Formula, Space group, Case, Method, Result, experiment
SnSb₂O₄, R3̄m, at 1 GPa, PBE+D3(BJ), total density of states (TDOS) at EF 0.175 states/eV per atom, -
SnHfSiO₆, P2, +1% uniaxial strain along [010], DFT (PBEsol), first-shell Si bond distance (max.) 1.626 Å; avg. transverse strain εT -0.453 %, -
demicheleite-(Br) (bismuth sulfide bromide), -, "-4.5% biaxial strain in the (100) plane, other dimensions held", PET-OMAD-S+D3(BJ) (machine-learned potential), strain energy per atom 36.01 meV/atom; ⟨σ∥⟩ (tension positive) -6.030 GPa, -
Y₂AlN₃, P3̄m1, at 10 GPa, DFT (PBEsol), lattice constant a 3.230 Å; c lattice constant 7.783 Å; density ρ 5.827 g/cm3; average nearest-neighbor distance 2.244 Å; ⟨d⟩ from the Al site to its 6 NNs 2.155 Å, -
SnPtTe₄, P2/m, "+2% uniaxial strain along [010], other dimensions held", PBE+D3(BJ), electronic DOS in a window of about ±0.2 eV centered on the Fermi energy 0.373 states/eV per atom; strain energy per atom 3.982 meV/atom; stress along the uniaxial loading direction (positive for tension) 2.324 GPa, -
Al₃AsSb₂, P3m1, -2% biaxial strain in the (10-10) plane, DFT (PBEsol), electron effective mass m* 0.11 mₑ, -
gallium antimonide (GaSb), -, on the lattice of GaBi, DFT (LDA), longitudinal wave speed cL in a polycrystal 3.768 km/s; polycrystalline transverse sound velocity 2.397 km/s; Debye characteristic temperature from elastic data 250.8 K, "unstrained GaSb (F-43m): longitudinal speed of sound = 4.26 km/s (298 K), transverse speed of sound = 2.52 km/s; unstrained GaSb (zincblende, F-43m): Debye temperature = 266 K (300 K)"
CaPb₂Zr₃O₉, P4mm, on the lattice of CaPb2Ti3O9, DFT (PBEsol), direction-averaged hole mass mh (harmonic mean) 0.627 mₑ, -
CaSrTi₂O₆, P4/mmm, on the lattice of CaSrSn2O6, DFT (r2SCAN), average nearest-neighbor distance 2.180 Å; ⟨d⟩ from the Ti site to its 6 NNs 2.023 Å, -
AuAg₉InSn, P4mm, -, PET-OMAD-S (machine-learned potential), volume per atom 17.5 Å³ per atom, -
GeSi2O6, C222, -, B3LYP, computed Eg 6.55 eV, -
Hg2ClI, I4mm, "+3% uniaxial strain along [110], other dimensions held", HSE06@PBE, "computed direct gap Eg,dir 3.407 eV", -